[DFT-r2SCAN] Sn₅SiGe₆ (space group P3m1): cell parameter a = 4.267 Å, length of lattice vector c = 20.93 Å, volumetric mass density = 5.320 g/cm3, ⟨d_NN⟩ = 2.557 Å, shortest Si–neighbor distance in the first coordination shell = 2.559 Å, longest Si bond length in the first coordination shell = 2.608 Å